DFT results

According to PBEsol, the Co-decorated (112̄3)[11̄00] symmetric tilt grain boundary in hcp Ru (boundary loaded with 1.21 solute atoms per nm²) (remark: the same calculation in r2SCAN missed its lab check) has a minimum segregation energy over all sites, relative to the most stable bulk Ru site (negative if bound) of -0.24 eV.